Calculations on Mg<sub>3</sub>NiO<sub>4</sub> (R-3m, rhombohedral) with HSE06 yield a theoretical E<sub>gap</sub> of 5.2 eV. With r2SCAN+D4, we obtain for the (11-22) face of CdSb<sub>2</sub> (P-3m1, trigonal) a vacuum work function of 4.6 eV. With r²SCAN, we obtain for La<sub>3</sub>GaO<sub>6</sub> (Cmc2<sub>1</sub>, orthorhombic) a piezoelectric d coefficient for hydrostatic loading of 1.94 pC/N, a lowest principal piezoelectric d coefficient (E ∥ polar axis) of -0.9 pC/N, a highest piezoelectric charge constant in shear of 4.9 pC/N and a maximum thickness-shear electromechanical coupling coefficient k² of 0.6 %. Calculations on SrZrN<sub>2</sub> (P4/nmm, tetragonal) with DD-r2SCANH with spin-orbit coupling yield a theoretical E<sub>gap</sub> of 2.7 eV. Calculations on MgAlSn (I4/mmm) with G0W0 from r2SCAN yield a hot-electron lifetime at 2 eV (G0W0) of 10.8 fs, a G₀W₀ IMFP for 2 eV electrons of 11.1 nm, a G₀W₀ IMFP for 5 eV electrons of 2.99 nm, a τ<sub>h</sub> at 2 eV (G₀W₀) of 7.9 fs and a hole IMFP at 2 eV (G0W0) of 8.3 nm. Calculations on the (103) face of In<sub>5</sub>Bi<sub>3</sub> (I4/mcm, tetragonal) with r2SCAN+rVV10 yield a γ<sub>surf</sub> of 0.5 J m⁻². Calculations on shandite Rh<sub>3</sub>Sn<sub>2</sub>S<sub>2</sub> (spin polarization neglected) with r2SCAN+rVV10 yield a mean atomic volume of 18 A^3/atom. Calculations on Mg2InSbN4 (Pmn21) with r²SCAN yield a compression modulus of 131 GPa. With r2SCAN+rVV10, we obtain for the (103) face of MgCd<sub>2</sub>ZnSe<sub>4</sub> (I-4, tetragonal) a γ<sub>surf</sub> of 0.7 J m⁻². With r2SCAN+rVV10, we obtain for the (0001) face of 1T-tungsten(IV) sulfide (P-3m1, trigonal) a γ<sub>surf</sub> of 0.2 J m⁻². Calculations on Li<sub>2</sub>MgIn (Fm-3m, cubic) with r²SCAN yield a magnetic moment of 0.0 Bohr magnetons per atom. Calculations on Mn<sub>3</sub>NiP<sub>2</sub> (P-62m, hexagonal) with r2SCAN, with independent particles yield a film extinction coefficient at 193 nm of 2.00, a Re(ñ) of the film at 193 nm of 2.10 and a layer thickness d (OD = 3, λ = 193 nm) of 52 nm. With r²SCAN, we obtain for Y3GaN (Pm-3m) an E<sub>f</sub> of -1.1 eV/atom. With isotropic Eliashberg theory in r2SCAN, we obtain for Ti<sub>2</sub>SiN (P6<sub>3</sub>/mmc, hexagonal) an isotropic Eliashberg T<sub>c</sub> of 0.0 K. With linear response in r2SCAN, we obtain for BaMg2 (P63/mmc) a λ of 0.41. Calculations on Ag3Pb (I4/mmm) with r²SCAN yield a density ρ of 11.00 g cm⁻³, an energy relative to the most stable decomposition products of 93 meV atom⁻¹, an E<sub>coh</sub> of 2.76 eV/atom and a D(E<sub>F</sub>) of 0.29 per eV per atom.